DFT results

Q: What does r2SCAN+rVV10 give for a gain peak (mostly the antisymmetric deformation of CH3 bonded to N; the lower in wavenumber of 2 such) in the infrared difference spectrum (after less before, reacting groups only, field normal to the surface, 20 cm-1 line width) of the step SiMe3(NMe2) → SiMe3* + NMe2* on bare α-quartz SiO₂(0001) surface, dangling bonds closed by siloxane bridges (1.4 nm² cell) (remark: not checked against measurements; the product may have lower forms)?
A: The integrated absorption intensity A gained per cell, as for one IR line of equal height is 5.6 km/mol.

Task: estimate the r2SCAN+rVV10 result for a gain peak (mostly the O-H stretch of OH bonded to three Mo) in the infrared difference spectrum (after less before, reacting groups only, field normal to the surface, 20 cm-1 line width) of the step H2O → OH* + H* (H2O dissociates at a bond to H) on Mo(110) with a (2×1) half-layer of O in threefold hollows (1.1 nm² cell) (remark: not checked against measurements; the product may have lower forms).
Answer: integrated absorption intensity A gained per cell, as for one IR line of equal height 42 km/mol

Q: What does r2SCAN+rVV10 give for a gain peak (mostly the antisymmetric B-H stretch of BH2 bonded to two Ge) in the infrared difference spectrum (after less before, reacting groups only, field normal to the surface, 20 cm-1 line width) of the step B2H6(g) → BH3* + BH3(g) (at two bonded surface atoms (bare Ge and bare Ge)) on H-terminated Ge(110) (apart from the reaction site) (1.4 nm² cell) (remark: not checked against measurements; the product may have lower forms)?
A: The integrated absorption intensity A gained per cell, as for one IR line of equal height is 1.4 km/mol.

Task: estimate the r2SCAN+rVV10 result for a gain peak (mostly the Si-H stretch of SiH bonded to three Si) in the infrared difference spectrum (after less before, reacting groups only, field normal to the surface, 20 cm-1 line width) of the step GeH4(g) → GeH3* + H* (at two bonded surface atoms (bare Si and bare Si)) on otherwise H-covered Si(110) (1.3 nm² cell) (remark: not checked against measurements; the product may have lower forms).
Answer: integrated absorption intensity A gained per cell, as for one IR line of equal height 9.3 km/mol

Task: estimate the r2SCAN+rVV10 result for a gain peak (mostly the bend of NH bonded to C and two Cu) in the infrared difference spectrum (after less before, reacting groups only, field normal to the surface, 20 cm-1 line width) of the step aniline → NHPh* + H* (aniline dissociates at a bond to H) on pristine Cu(111) slab (0.9 nm² cell) (remark: not checked against measurements; the product may have lower forms).
Answer: integrated absorption intensity A gained per cell, as for one IR line of equal height 7.2 km/mol

Task: estimate the r2SCAN+rVV10 result for a gain peak (mostly the bend of CH bonded to two C and Ru; the highest in wavenumber of 3 such) in the infrared difference spectrum (after less before, reacting groups only, field normal to the surface, 20 cm-1 line width) of the step RuCp2 → C10H9Ru* + H* (RuCp2 dissociates at a C-H bond of a ring) on Ir(111), with a quarter layer of O in fcc hollows (2×2) (1.0 nm² cell) (remark: not checked against measurements; the product may have lower forms).
Answer: integrated absorption intensity A gained per cell, as for one IR line of equal height 2.4 km/mol

Task: estimate the r2SCAN+rVV10 result for a gain peak (mostly the antisymmetric N-H stretch of hydrogen-bonded NH2 bonded to Si) in the infrared difference spectrum (after less before, reacting groups only, field normal to the surface, 20 cm-1 line width) of the step N-H* + SiMe3(NMe2) → N-SiMe3* + HNMe2 on (101̄0) face of beta-Si₃N₄ carrying 4.5 NH₂ sites and 4.5 NH sites per nm² (1.3 nm² cell) (remark: not checked against measurements; the product may have lower forms).
Answer: integrated absorption intensity A gained per cell, as for one IR line of equal height 8.0 km/mol

Q: What does r2SCAN+rVV10 give for a gain peak (mostly the umbrella of CH3 bonded to Si) in the infrared difference spectrum (after less before, reacting groups only, field normal to the surface, 20 cm-1 line width) of the step S-H* + SiMe3(NMe2) → S-SiMe3* + HNMe2 on sphalerite-type ZnS(110) with a 2:1 mix of molecular and dissociated (SH + H) H₂S, totaling one molecule per surface Zn (1.2 nm² cell) (remark: not checked against measurements; the product may have lower forms)?
A: The integrated absorption intensity A gained per cell, as for one IR line of equal height is 11 km/mol.

Q: What does r2SCAN+rVV10 give for a gain peak (mostly the antisymmetric deformation of CH3 bonded to Si; the lower in wavenumber of 2 such) in the infrared difference spectrum (after less before, reacting groups only, field normal to the surface, 20 cm-1 line width) of the step SiMe3(NMe2) → SiMe3* + NMe2* on clean β-Ga₂O₃(010) slab (1.4 nm² cell) (remark: not checked against measurements; the product may have lower forms)?
A: The integrated absorption intensity A gained per cell, as for one IR line of equal height is 2.1 km/mol.

Q: What does r2SCAN+rVV10 give for a gain peak (mostly the Mo-O stretch of O bonded to Mo) in the infrared difference spectrum (after less before, reacting groups only, field normal to the surface, 20 cm-1 line width) of the step MoO2Cl* → MoO2* + Cl* (earlier: MoO2Cl2 dissociates at its bond to Cl) on bare anatase TiO2(101) (1.2 nm² cell) (remark: not checked against measurements; the product may have lower forms)?
A: The integrated absorption intensity A gained per cell, as for one IR line of equal height is 31 km/mol.

Task: estimate the r2SCAN+rVV10 result for a gain peak (mostly the antisymmetric C-H stretch of CH3 bonded to C; the higher in wavenumber of 2 such) in the infrared difference spectrum (after less before, reacting groups only, field normal to the surface, 20 cm-1 line width) of the step ZnEt2 → ZnEt* + Et* on pristine Rh(111) slab (1.0 nm² cell) (remark: not checked against measurements; the product may have lower forms).
Answer: integrated absorption intensity A gained per cell, as for one IR line of equal height 20 km/mol

Q: What does r2SCAN+rVV10 give for a gain peak (mostly the bend of OH bonded to Hf and Zn) in the infrared difference spectrum (after less before, reacting groups only, field normal to the surface, 20 cm-1 line width) of the step O-H* + HfCl4 → O-HfCl3* + HCl on OH-terminated wurtzite ZnO(0001) (5.6 bridging OH nm⁻²) (1.1 nm² cell) (remark: not checked against measurements; the slab has an unscreened polarization field; the product may have lower forms)?
A: The integrated absorption intensity A gained per cell, as for one IR line of equal height is 25 km/mol.

Q: What does r2SCAN+rVV10 give for a gain peak (mostly the O-H stretch of hydrogen-bonded OH bonded to Ga and In; the higher in wavenumber of 2 such) in the infrared difference spectrum (after less before, reacting groups only, field normal to the surface, 20 cm-1 line width) of the step O-H* + MoO2Cl2 → O-MoO2Cl* + HCl on a-InGaZnO₄ with 6.9 surface OH sites per nm² (1.2 nm² cell) (remark: not checked against measurements; one small patch, and a learned potential made the glass; the product may have lower forms)?
A: The integrated absorption intensity A gained per cell, as for one IR line of equal height is 82 km/mol.

Q: What does r2SCAN+rVV10 give for a gain peak (mostly the antisymmetric deformation of CH3 bonded to C) in the infrared difference spectrum (after less before, reacting groups only, field normal to the surface, 20 cm-1 line width) of the step O-H* + Si(nPr)Cl3 → O-Si(nPr)Cl2* + HCl on hydroxylated alpha-Al₂O₃ (0001) carrying 15.3 × 10¹⁴ bridging OH/cm² (1.4 nm² cell) (remark: not checked against measurements; the product may have lower forms)?
A: The integrated absorption intensity A gained per cell, as for one IR line of equal height is 8.3 km/mol.